rev-vdW-DF2 run on CH3CH(CH2)CH3 adsorbed on the N-precovered Al-terminated θ-CuAl2(001) surface (8.2 N atoms/nm²), supercell area of 1.46 nm² (remark: the surface itself rearranges; the layer rearranges into a higher form than its reference, and a lower one may exist; the layer has a lower arrangement that the search missed; the search may have missed a lower arrangement of the layer; may include a further rebuilding of the surface) finished: shortest C-Al distance (adsorbate C, surface Al) = 1.99 angstrom, d_max(C-C) within the adsorbate = 1.54 angstrom
rev-vdW-DF2 run on CCHCHCC adsorbed on Al/Co-terminated CoAl(110) precovered with 13.2 Al per nm², 0.91 nm² cell finished: shortest C-Al distance (adsorbate C, surface Al) = 1.97 angstrom, d_max(C-C) within the adsorbate = 1.44 angstrom, length of the longest C-H bond within the adsorbed species = 1.10 angstrom
rev-vdW-DF2 run on CH2NCHCH adspecies on the Al termination of Ni2Al3(10-11) finished: shortest C-Al distance (adsorbate C, surface Al) = 2.09 angstrom, shortest N-Al distance (adsorbate N, surface Al) = 1.91 angstrom, intra-adsorbate C–H bond length = 1.10 angstrom, r(C–C) within the adsorbate = 1.44 angstrom, length of the longest C-N bond within the adsorbed species = 1.47 angstrom
rev-vdW-DF2 run on CH2 adsorbed on Al-terminated NiAl(100) finished: shortest C-Al distance (adsorbate C, surface Al) = 2.01 angstrom, intra-adsorbate C–H bond length = 1.10 angstrom